Simulation summary

Within PBEsol ΔSCF on r2SCAN+rVV10 geometries, a surface Al atom (bonded to 3 O, and to Ru of the adsorbate; 0.5 Å above the adsorbate-free surface's top heavy atom) beside intact adsorbed RuCp2 on clean (0001) face of Al$_{2}$O$_{3}$ in the alpha phase (coverage 0.73 × 10¹⁴ cm⁻²) (remark: its lab check passed, but had no case like this; its calibration, in a metal, may not carry over) is found to have a binding energy E$_{b}$ of the aluminum 2p3/2 level with respect to the vacuum level of the surface without adsorbates (calibrated to one measured line) of 78.15 eV. A surface Al atom (bonded to 6 Ru and 4 Al, and to C of the adsorbate; level with the adsorbate-free surface's top heavy atom) beside intact adsorbed CH2 on pristine RuAl (110) facet (coverage 1.00 × 10¹⁴ cm⁻²) was studied in r2SCAN ΔSCF on r2SCAN+rVV10 geometries (remark: its lab check passed, but had no case like this; its calibration, in a metal, may not carry over), where its BE(Al 2p3/2) relative to the Fermi edge with single-line experimental calibration equals 72.23 eV. Within r2SCAN ΔSCF on r2SCAN+rVV10 geometries, a surface Al atom (bonded to 3 N, and to Cl of the adsorbate; 1.7 Å below the adsorbate-free surface's top heavy atom) beside reacted AlCl3 (split into AlCl2 (on Al and F) and Cl (on Al)) on partially F-terminated AlN(0001) (three F to every four top Al atoms) (coverage 1.00 × 10¹⁴ cm⁻²) (remark: its lab check passed, but had no case like this; the slab has an unscreened polarization field; the slab's own field lowers the top's lines by roughly 0.55 eV against the substrate's; its calibration, in a metal, may not carry over; other products may be lower) is found to have a binding energy E$_{b}$ of the aluminum 2p3/2 level with respect to the vacuum level of the surface without adsorbates (calibrated to one measured line) of 79.91 eV.